We ran r²SCAN ΔSCF on r²SCAN+rVV10 geometries on a Cl atom (in Cl2MoO; bonded to Mo) of reacted MoOCl4 (split into Cl2MoO (on Co) and 2 × Cl (on Co)) on Co(0001) (clean surface) (at a coverage of 1.19/nm²) (remark: not checked against measurements; other products may be lower) and found that its Cl 2p3/2 core-level shift (CLS) from Cl bound to Mo in gas-phase MoOCl4 after conversion to the vacuum scale by adding the adsorbate-free surface's work function is -2.57 eV, its initial-state Cl 2p3/2 chemical shift referenced to Mo-bonded Cl in the free MoOCl4 molecule, after adding the surface's pre-adsorption work function is -0.46 eV and its Cl 2p3/2 final-state shift (screening part only) vs. Mo-bonded Cl in MoOCl4(g), after adding the adsorbate-free surface work function is -2.11 eV.

We ran HISS on N on O's site in amorphous In-Ga-Zn oxide (In:Ga:Zn = 4:1:1) (at an O site originally bonded to Ga at 1.85 Å, Ga at 1.87 Å, In at 2.13 Å) (remark: a learned potential made the glass; not checked against measurements, and a related check on crystals missed; a single hole may be bound too weakly; one site in one model) and found that its (+/0) CTL below the CBM is 1.70 eV, its (0/−) CTL below the CBM is 0.38 eV, its (+/0) CTL above the VBM is 1.28 eV and its (0/−) CTL above the VBM is 2.60 eV.

When the gas-phase reaction SiI4 + HF → SiFI3 + HI is calculated with CCSD(T)//PBE0-D3(BJ), the ΔH_rxn at 298 K is -53.6 kJ mol⁻¹.

We ran ωB97X-D3(BJ) on gaseous SiOI⁺ (singlet, cation of: iodooxosilicon) and found that its silicon–oxygen distance is 1.488 Å, its silicon–iodine distance is 2.272 Å and its iodine–silicon–oxygen angle is 180 degrees.